Within r2SCAN+U, KPbFe2O3F3 [Pc] is found to have a cell volume per atom of 13.0 Å³ per atom.